DFT results

Compound, Space group, System, Theory, Remark, Total magnetic moment of the cell with one extra H atom relative to the pristine cell [μ_B]
Y3PdCu, R3, interstitial H, r²SCAN, -, -0.03
orthorhombic PdBe₄Zn, Pmma, H in an interstitial position, r²SCAN, -, 0.00
tetragonal TbYSb₂, P4/mmm, H in an interstitial position, r²SCAN, 4f moments left out, 0.00
tetragonal Lu₅Pd₂Cu, I4/mcm, H in an interstitial position, r²SCAN, -, 0.00
Ni2PtGa3, Cmmm, interstitial H, r²SCAN, -, 0.00
rhombohedral CoNi₃P₈, R3̄, H in an interstitial position, r²SCAN, -, 0.00
tetragonal TiTaC₂, I4₁/amd, H in an interstitial position, r²SCAN, -, 0.00
PrNiB, P4/nmm, interstitial H, MS2, 4f moments left out, 0.00
tetragonal W₂MoGeSi₅, I4mm, H in an interstitial position, r²SCAN, -, 0.00
orthorhombic Ta₄SbAs₃, Pmm2, H in an interstitial position, r2SCAN+rVV10, -, 0.00
orthorhombic platinum silicide, -, H in an interstitial position, r²SCAN, -, 0.00
Y2Mg7, R3m, interstitial H, r²SCAN, -, 0.00